DFT results

r2SCAN-D4//ωB97M-V gives the gas-phase reaction TiCl3(StBu) → TiCl3(SH) + Me2C=CH2 (remark: not checked against measurements; a lower saddle may have been missed) a one-step activation enthalpy at 298 K of 132.8 kJ/mol.

PBEsol + Boltzmann transport with a constant mean free path gives tetragonal Al2Au2Sr (P4/nmm) (r2SCAN structure) (remark: not checked against measurements) a transverse orbital magnetoresistance Δρ/ρ at Bλ = 100 T nm (averaged over three axes) of 3.0 %, a transverse orbital magnetoresistance Δρ/ρ at Bλ = 1000 T nm (averaged over three axes) of 91 %, a three-axis-averaged longitudinal orbital magnetoresistance at Bλ = 100 T·nm of 1.4 % and a three-axis-averaged longitudinal orbital magnetoresistance at Bλ = 1000 T·nm of 20 %.

B3LYP-D4/C-PCM predicts that the second transition state in the aqueous cleavage of the Si-Si bond of Si(OH)F2-SiH3 (a cluster model of silicon) by F⁻ (3 further explicit waters, etchant at 1 mol/L, associative path; at this point: Si-Si breaks) has a Si–Si(leaving group) distance of 3.310 angstrom and an imag. freq. (abs. value) of 130 cm-1.

RPBE//r2SCAN+rVV10 gives the etch step (*O)2SiCl2 + HCl(g) → (*O)SiCl3 + *OH (HCl breaking the Si-O back bond; once the site has reacted with 1 HCl) on amorphous SiO2 with 4.1 OH per nm² (at the Si that starts bonded to O at 1.60, O at 1.61, Cl at 2.03 and Cl at 2.04 Å, whose 1.61 Å bond breaks, 1.45 nm² cell) (remark: not checked against measurements; one patch of a glass that a learned potential made; one site of one small amorphous model; the surface is metastable, as it has a lower form) a binding energy of the reactant to the surface (negative if bound) of -0.01 eV and an E(product) − E(separated reactants) of -0.06 eV.

PBE0-D3(BJ) gives the gas-phase reaction SiF3(OH) → SiF3 + OH (remark: not checked against measurements) a reaction enthalpy for bond cleavage at 298 K of 555.8 kJ/mol and an entropy of reaction at 298 K and 1 bar of 151 J/(mol K).

r2SCAN predicts that a Zn atom (bonded to 4 O; 2.78 Å from the defect) at an O vacancy (charge 0; the missing O was bonded to 1 In, 1 Ga and 2 Zn; nearest metals Ga at 1.7 Å, In at 1.8 Å, Zn at 1.9 Å, Zn at 2.8 Å and Zn at 2.9 Å) in amorphous 5:1:6 indium-gallium-zinc oxide (remark: not checked against measurements; a learned potential made the glass; with the core hole its sign may differ) has an initial-state Zn 1s core-level binding energy shift relative to the Zn average in the defect-free film of 0.10 eV and a defect-induced initial-state shift in the Zn 1s binding energy of the same atom of -0.04 eV.

r2SCAN predicts that one impact of a neutral 5 eV F atom on monoclinic-phase HfO2(-111) without adsorbates (incident along the normal, on a line that passes 0.80 Å from O 1.2 Å below the top and 1.59 Å from Hf 1.2 Å below the top, slab at 0 K) (remark: not checked against measurements; one trajectory, not a mean) has a lasting energy change (of the relaxed slab holding the F and whatever left it, at rest, over the untouched slab and the free projectile) of -3.02 eV.

PBEsol gives polar o-Hf0.5Zr0.5O2 with 6.25% of the cations replaced by La and 1.56% of the O sites left vacant as compensation (clamped to the polar phase's (001) plane at +3% biaxial strain, in its own lowest orientation, one quasi-random Hf15Zr15La2O63 cell) (remark: not checked against measurements) an energy relative to the polar orthorhombic Pca2_1 film of -23.0 meV per formula unit.

ωB97M-V//ωB97X-D3(BJ) predicts that gaseous AgCl(PH3) (name: chloro(phosphine)silver) has a Cl 3p character of the orbital vacated on vertical ionization of 91 %, an Ag 4d character of the orbital vacated on vertical ionization of 7 % and a r.m.s. radius of the orbital that loses an electron on vertical ionisation of 1.4 angstrom.

ωB97M-V//ωB97X-D3(BJ) predicts that the gas-phase dissociative ionization e⁻ + GeH2(OMe2) → GeH2 + Me2O⁺ + 2 e⁻ (remark: not checked against measurements) has a thermodynamic threshold (T = 0 K) of 10.42 eV.

HSE06 on r2SCAN+rVV10 geometries predicts that polar orthorhombic (Pca21) HfO2 with Ba on 3.12% of the cation sites and compensating vacancies on 1.56% of the O sites (clamped to the polar phase's (001) plane at +3% biaxial strain, in its own lowest orientation, one quasi-random Hf31BaO63 cell) (remark: not checked against measurements) has a highest occupied electronic level measured from that of the polar Pca2_1 film, with energies lined up at the anions of -0.16 eV and an anion-aligned conduction band edge, with the polar Pca21 film's conduction band edge as zero of 0.18 eV.

r2SCAN+rVV10//rev-vdW-DF2 predicts that the reaction 1/2 [IrCl3]2(g) + 5/4 SiH3Cl(g) → IrSi(s) + 1/4 SiHCl3(g) + 7/2 HCl(g) (remark: this method missed its lab check, putting depositions too far uphill) has an electronic energy change of the reaction, ΔE of -3.28 eV, a reaction Gibbs energy at 200 °C with all gaseous species at partial pressures of 1 bar of -4.48 eV, a reaction Gibbs energy at 300 °C with all gaseous species at partial pressures of 1 bar of -4.72 eV and a reaction Gibbs energy at 400 °C with all gaseous species at partial pressures of 1 bar of -4.96 eV.

HSE06 predicts that wurtzite Al0.75Sc0.25N with P on 8.33% of the anion sites (stress-free, one quasi-random Al36Sc12P4N44 cell, single domain) (remark: the same calculation in r2SCAN+rVV10 missed its lab check) has a piezoelectric coefficient d33 of 13.0 pm/V, a piezoelectric coefficient d31 of -4.4 pm/V, a piezoelectric coefficient d15 of -2.1 pm/V and a d33,f with in-plane substrate clamping, along c of 8.96 pm/V.

HSE06-D3//r2SCAN+rVV10 predicts that GaEt3 adsorbed on bare β-Ga2O3(010) (coverage 0.73 per nm², reacted: split into GaC4H10 (on O) and C2H5 (on Ga), 1 Ga-C bond opened) (remark: not checked against measurements; the surface is metastable, as it has a lower form; other products may be lower) has an E_ads for reactive adsorption from the gas phase (negative if exothermic) of -3.87 eV.

RPBE//rev-vdW-DF2 gives Ru(CH3C(O)CHC(CH2)O)* on Ru(10-11) (remark: the same calculation in rev-vdW-DF2 missed its lab check) a formation energy w.r.t. Ru(s) + CH4(g) + H2O(g) + H2(g) of 6.65 eV.

r2SCAN gives an O atom (bonded to 1 In, 1 Ga and 1 Zn; to 2 In, 1 Ga and 1 Zn without the defect; 2.36 Å from the defect) at an O vacancy holding two H (charge +2; as one H on metal and a hydroxyl; the missing O was bonded to 2 Ga and 1 Zn; nearest metals Ga at 1.8 Å, Zn at 1.9 Å, Ga at 2.4 Å, In at 2.8 Å and Zn at 3.6 Å) in a-InGaZnO4 (cooling rate 270 K/ps) (remark: such values missed their lab check; a learned potential made the glass; includes a lasting rearrangement of the glass) a ¹⁷O QCC (C_Q) of 4.17 MHz and a quadrupolar asymmetry of 0.08.